Computed values

Si diffusion along the Σ19 (331)[1-10] symmetric tilt grain boundary in fcc Al / r2SCAN (remark: this method missed its lab check) / segregation energy referenced to the solute's lowest-energy site in bulk Al (negative values favor segregation): -0.34 eV